First-principles data

WRuCoNi (Pmmm), +3% biaxial strain in the (001) plane by rev-vdW-DF2 => magnetic moment 0.15 μB/atom
cubic ZrIrCoAl (F-43m) by DFT (LDA) => magnetic moment 0.20 μB/atom